Simulation summary

Ga3AlN4 (R3m); MACE-MPA-0 (machine-learned potential) (remark: without LO-TO splitting); ω$_{max}$(Γ) 758 cm^-1
SnGe$_{5}$Si$_{2}$ (R3m, rhombohedral); r2SCAN meta-GGA (remark: without LO-TO splitting); ω$_{max}$(Γ) 465 cm^-1
PtTiS$_{2}$Se$_{2}$ (P$\bar{3}$m1, trigonal), at 3 GPa; HSE06+D3(BJ) (remark: without LO-TO splitting); ω$_{max}$(Γ) 370 cm^-1
Sr3Ca3GeO8 (C2/m), +3% biaxial strain in the (001) plane, other dimensions held; DFT (PBEsol) (remark: without LO-TO splitting); ω$_{max}$(Γ) 496 cm^-1
ZnVTi$_{2}$ (P4/mmm, tetragonal); DFT (PBEsol) (remark: without LO-TO splitting); ω$_{max}$(Γ) 274 cm^-1
MnBa$_{2}$TeO$_{6}$ (Fm$\bar{3}$m, cubic), -0.75% biaxial strain in the (001) plane; DFT (PBEsol) (remark: not the ground state; without LO-TO splitting); ω$_{max}$(Γ) 556 cm^-1
In2Te5 (I4/m), -4.5% biaxial strain in the (001) plane; HSE06 hybrid DFT (remark: without LO-TO splitting); ω$_{max}$(Γ) 196 cm^-1
Sc$_{2}$TeS (R3m, rhombohedral), +2% biaxial strain in the (11-20) plane, other dimensions held; DFT (PBEsol) (remark: without LO-TO splitting); ω$_{max}$(Γ) 330 cm^-1
Sr$_{5}$SSe$_{4}$ (I4/mmm, tetragonal), at 2 GPa; r2SCAN meta-GGA (remark: without LO-TO splitting); ω$_{max}$(Γ) 244 cm^-1
Sc2GaP (Cmcm), -0.5% biaxial strain in the (001) plane; DFT (PBEsol) (remark: without LO-TO splitting); ω$_{max}$(Γ) 384 cm^-1
IrCrTe (Cmcm, orthorhombic), +2.4% shear strain between [010] and [001]; r2SCAN+D3(BJ) (remark: without LO-TO splitting); ω$_{max}$(Γ) 350 cm^-1
Ta$_{2}$BiInO$_{8}$ (P$\bar{1}$, triclinic), -0.8% biaxial strain in the (001) plane; DFT (PBEsol) (remark: without LO-TO splitting); ω$_{max}$(Γ) 855 cm^-1
Ge$_{6}$SiC (P3m1, trigonal); optB88-vdW (remark: without LO-TO splitting); ω$_{max}$(Γ) 599 cm^-1
AgPtW (P4/nmm, tetragonal), +2.4% biaxial strain in the (001) plane; EAM (force field) (remark: without LO-TO splitting); ω$_{max}$(Γ) 175 cm^-1
Rh$_{2}$ZrHfAs$_{2}$ (P$\bar{4}$m2, tetragonal); DFT (PBEsol) (remark: without LO-TO splitting); ω$_{max}$(Γ) 237 cm^-1
AuLa$_{3}$S$_{6}$ (P$\bar{1}$, triclinic), -3.6% biaxial strain in the (001) plane, other dimensions held; PET-OMat-S (machine-learned potential) (remark: without LO-TO splitting); ω$_{max}$(Γ) 363 cm^-1
MgSr$_{5}$O$_{6}$ (C2/m, monoclinic), +1% biaxial strain in the (100) plane; DFT (PBEsol) (remark: without LO-TO splitting); ω$_{max}$(Γ) 446 cm^-1
Nb9Fe2Ru (C2/m), +2% biaxial strain in the (001) plane; DFT (PBEsol) (remark: without LO-TO splitting); ω$_{max}$(Γ) 266 cm^-1
PtRbO$_{6}$I (P312, trigonal), +0.8% biaxial strain in the (11-20) plane; r2SCAN meta-GGA (remark: without LO-TO splitting); ω$_{max}$(Γ) 663 cm^-1
FeAsS (P2$_{1}$/c, monoclinic), at 1.5 GPa; r2SCAN meta-GGA (remark: without LO-TO splitting); ω$_{max}$(Γ) 461 cm^-1
AlGaBeSe$_{4}$ (I$\bar{4}$, tetragonal); PET-OMAD-S (machine-learned potential) (remark: without LO-TO splitting); ω$_{max}$(Γ) 487 cm^-1
AlCdPSe (R3m, rhombohedral), on the lattice of ZnAlPSe; DFT (PBEsol) (remark: without LO-TO splitting); ω$_{max}$(Γ) 470 cm^-1
BaYAgSe3 (Cmcm); PET-OMAD-S (machine-learned potential) (remark: without LO-TO splitting); ω$_{max}$(Γ) 190 cm^-1
Zn$_{3}$Mg$_{3}$S$_{2}$Te$_{4}$ (P3m1, trigonal), on the lattice of Cd3Zn3S2Te4; MACE-MPA-0 (machine-learned potential) (remark: without LO-TO splitting); ω$_{max}$(Γ) 334 cm^-1